{"compound": "orthorhombic Cd₃S₂Te", "space_group": "Cmc2₁", "system": "+1.2% [100] uniaxial strain", "method": "DFT (LDA)", "cell volume per atom [Å^3/atom]": 27.2}
{"compound": "hexagonal Ge₃N₈Si₃", "space_group": "P6̄", "method": "PET-OMat-S (machine-learned potential)", "cell volume per atom [Å^3/atom]": 11.6}
{"compound": "monoclinic Mo₄Se₅Te₃", "space_group": "Pm", "system": "-0.5% (001) biaxial strain", "method": "PBE+D3(BJ)", "maximum first-shell bond length around molybdenum [Å]": 2.708, "lattice strain perpendicular to the (001) planes [%]": 0.238}
{"compound": "hexagonal GaGe₅Mn₆Sc", "space_group": "P6̄m2", "method": "DFT-PBE", "E_f [eV atom⁻¹]": -0.29}
{"compound": "SrAl2Si2", "space_group": "P-3m1", "method": "PBE+D3", "electronic DOS in a window of about ±0.2 eV centered on the Fermi energy [states/eV per atom]": 0.135}
{"compound": "C11b molybdenum disilicide", "system": "-1.5% (110) biaxial strain", "method": "DFT-PBE", "frequency of the lowest Γ-point optical mode (negative values denote imaginary frequencies) [1/cm]": 261.2}
{"compound": "trigonal AsBrCu₂", "space_group": "P3m1", "method": "DFT-PBE", "E_f [eV atom⁻¹]": -0.02}
{"compound": "t-hafnia", "method": "DFT (r2SCAN)", "static dielectric constant κ": 126.0, "observed": "HfO2 (phase not stated): static permittivity 25 (gate dielectric)"}
{"compound": "orthorhombic C₃CrNbTa", "space_group": "Amm2", "system": "FM", "method": "RPBE", "maximum site-projected spin moment [Bohr magnetons]": 2.031}
{"compound": "hexagonal sodium bismuthide", "space_group": "P6₃/mmc", "method": "DFT (LDA)", "cell volume per atom [Å^3/atom]": 28.9}
{"compound": "rhombohedral AlAs₆Ga₅", "space_group": "R3", "system": "+1.2% (0001) biaxial strain", "method": "GFN1-xTB (tight binding)", "E_strained − E_unstrained [meV atom⁻¹]": 2.557, "average in-plane stress (tensile positive) [GPa]": 1.406}
{"compound": "CaPbZr2O6", "space_group": "Amm2", "system": "at 8 GPa", "method": "DFT-PBEsol", "maximum first-shell bond length around zirconium [Å]": 2.171, "volume strain εV [%]": -5.541}
{"compound": "trigonal MgO₂Zn", "space_group": "P3m1", "method": "DFT (r2SCAN)", "incompressibility [GPa]": 137}
{"compound": "rhombohedral Fe₅NiO₈", "space_group": "R3̄m", "system": "+0.75% (101̄0) biaxial strain", "method": "CHGNet 0.3.0 (machine-learned potential)", "remark": "not the ground state", "cell volume per atom [Å^3/atom]": 11.2}
{"compound": "AgNiAsBr", "space_group": "R3m", "system": "at 4.5 GPa", "method": "DFT-PBE", "electronic DOS in a window of about ±0.2 eV centered on the Fermi energy [states/eV per atom]": 0.615, "average electron speed at the Fermi level [10⁵ m/s]": 3.454}
{"compound": "hexagonal CNRuTi", "space_group": "P6₃mc", "system": "pressure: 2 GPa", "method": "vdW-DF-cx", "computed band-gap energy [eV]": 0.00}
{"compound": "orthorhombic HfO₈TiV₂", "space_group": "C222", "system": "-1% (010) biaxial strain", "method": "CHGNet 0.3.0 (machine-learned potential)", "cell volume per atom [Å^3/atom]": 12.2}
{"compound": "spinel zinc gallate", "system": "+3.6% [111] uniaxial strain", "method": "DFT (LDA)", "E_strained − E_unstrained [meV atom⁻¹]": 11.85, "axial stress under uniaxial loading (tensile positive) [GPa]": 10.44}
{"compound": "orthorhombic Ca₃Se₄Sn", "space_group": "Pmmm", "method": "DFT (r2SCAN)", "me* [m0]": 0.17}
{"compound": "MoSe2", "system": "sheet, +0.5% biaxial strain in its plane", "method": "DFT-PBEsol", "E_vac − E_VBM [eV]": 5.39}
{"compound": "rhombohedral AlB₄N₅", "space_group": "R3m", "system": "-2% (101̄0) biaxial strain", "method": "DFT-PBEsol", "c lattice constant [Å]": 32.23, "theoretical density [g/cm^3]": 3.568, "average distance from each atom to its closest neighbor [Å]": 1.546, "minimum first-shell distance around N [Å]": 1.502, "maximum first-shell bond length around nitrogen [Å]": 1.634, "lattice strain perpendicular to the (101̄0) planes [%]": 0.759}
{"compound": "monoclinic AsCu₆S₈Sb", "space_group": "Pm", "system": "+2.4% (100) biaxial strain", "method": "DFT-PBE", "length of lattice vector a [Å]": 6.167, "unit cell dimension b [Å]": 7.738, "c lattice constant [Å]": 6.706, "theoretical density [g/cm^3]": 4.330, "average distance from each atom to its closest neighbor [Å]": 2.327, "minimum first-shell distance around Cu [Å]": 2.311}
{"compound": "tetragonal MoO₉W₂", "space_group": "P4/mmm", "system": "pressure: 10 GPa", "method": "DFT-PBE", "electronic DOS in a window of about ±0.4 eV centered on the Fermi energy [states/eV per atom]": 0.089}
{"compound": "trigonal Al₂Zn", "space_group": "P3̄m1", "system": "-3% (0001) biaxial strain", "method": "DFT-PBEsol", "remark": "doubtful: the k-mesh, or the interpolation on it, may be too coarse", "cell volume per atom [Å^3/atom]": 15.0}